First-principles data

Nd2CuO4-type La2PdO4 by HSE06 hybrid DFT => calculated least direct gap 1.31 eV
TlAgMnTe2 in I-4m2 by r2SCAN+rVV10 => calculated least direct gap 1.07 eV
Ca2TiTcO6 in P2_1/c by HSE06 hybrid DFT => calculated least direct gap 2.38 eV, density 4.73 g/cm³
ordered NiTe0.25S1.75 in R3 by r2SCAN meta-GGA => calculated least direct gap 0.56 eV
MgV4O5 in R3m by r2SCAN+U => calculated least direct gap 1.88 eV
RbSnAsSe3 in Cm by HSE06 hybrid DFT => calculated least direct gap 1.91 eV
PbHfF6 in Fm-3m by HSE06 hybrid DFT => calculated least direct gap 7.12 eV, density 4.62 g/cm³, energy above competing phases -28 meV/atom
BeBCN3 in P2_1 by r2SCAN meta-GGA => calculated least direct gap 3.34 eV
RbNaTe in P6_3/mmc by r2SCAN+rVV10 => calculated least direct gap 2.33 eV
SrAuCl in Pnma by HSE06 hybrid DFT => calculated least direct gap 1.77 eV
CsTl2I2Cl in I4/mmm by HSE06 hybrid DFT => calculated least direct gap 3.26 eV
GaHfTaO6 in P312 by HSE06 hybrid DFT => calculated least direct gap 5.31 eV
Bi2InGaO6 in Pm by HSE06 hybrid DFT => calculated least direct gap 4.00 eV
aluminium fluoride (AlF3) in R32 by HSE06 hybrid DFT => calculated least direct gap 10.62 eV [experiment: AlF3 (R-3c): band gap = 11.0 eV (approximate value)]
AgVO3 in R-3 by r2SCAN+U => calculated least direct gap 1.75 eV
YSb3F12 in Cm by HSE06 hybrid DFT => calculated least direct gap 6.16 eV